DFT results

| Crystal | Space group | System | Theory | Remark | Result |
|---|---|---|---|---|---|
| Ga₅P₃As₂ | R3m | Pb(Ga) center (site 2 of 5), 1 out of 15 | DFT-PBE | - | lattice parameter along the a axis 4.002 angstrom; c lattice constant 49.07 angstrom; mean dopant-site bond length (CN = 4) 2.716 angstrom; relative change in volume per atom 3.336 % |
| Ti₂CN | R3̄m | Mo(Ti) center, x_Mo = 7.14% | DFT-PBEsol | - | lattice parameter along the a axis 3.005 angstrom; c lattice constant 14.77 angstrom; mean dopant-site bond length (CN = 6) 2.151 angstrom; relative change in volume per atom 0.288 % |
| pyrite-type zinc diselenide | Pa3̄ | Sb(Se) center, 1 out of 16 | DFT-PBEsol | - | lattice parameter along the a axis 6.268 angstrom; mean dopant-site bond length (CN = 4) 2.629 angstrom; relative change in volume per atom 1.508 % |
| W₂B (ditungsten boride) | I4/mcm | Ta(W) center, 1 out of 16 | DFT-r2SCAN | - | lattice parameter along the a axis 5.572 angstrom; c lattice constant 4.769 angstrom; mean dopant-site bond length (CN = 15) 2.779 angstrom; relative change in volume per atom 0.616 % |
| FeGa₂Te₄ | P4̄2m | - | DFT-PBEsol | not the ground state | lattice parameter along the a axis 5.853 angstrom; c lattice constant 5.956 angstrom |
| Ta2CSe | P-6m2 | - | DFT-PBE | - | lattice parameter along the a axis 3.180 angstrom; c lattice constant 6.606 angstrom; ρ 13.00 g/cc; average nearest-neighbor distance ⟨dNN⟩ 2.392 angstrom; separation of the closest pair of atoms 2.308 angstrom |
| NbMoS3Se | P3m1 | P substituting for S (site 3 of 3), 1 in 12 | PBE+D3(BJ) | - | lattice parameter along the a axis 3.251 angstrom; c lattice constant 12.16 angstrom; mean dopant-site bond length (CN = 3) 2.428 angstrom; relative change in volume per atom -0.004 % |
| Rb₂MnF₄ (rubidium tetrafluoromanganate(II)) | Fmmm | - | DFT-PBEsol | - | lattice parameter along the a axis 5.958 angstrom; lattice parameter b 5.958 angstrom; c lattice constant 13.73 angstrom |
| TaNbN2 | P-6m2 | V substituting for Ta, 25% V | DFT-PBEsol | - | lattice parameter along the a axis 2.933 angstrom; c lattice constant 5.481 angstrom; mean dopant-site bond length (CN = 6) 2.147 angstrom; relative change in volume per atom -2.278 % |
| RbCl (rubidium chloride) | Cmmm | -1.2% biaxial strain in the (110) plane | DFT-PBEsol | - | lattice parameter along the a axis 5.432 angstrom; lattice parameter b 5.543 angstrom; c lattice constant 3.841 angstrom |
| PtCuAl₄ | I422 | In(Al) center, 1 out of 16 | DFT-PBE | - | lattice parameter along the a axis 6.177 angstrom; c lattice constant 5.024 angstrom; mean dopant-site bond length (CN = 15) 3.071 angstrom; relative change in volume per atom 1.978 % |
| GaAl₅N₃P₃ | Cm | - | DFT-PBE | - | lattice parameter along the a axis 12.69 angstrom; lattice parameter b 3.518 angstrom; c lattice constant 8.575 angstrom |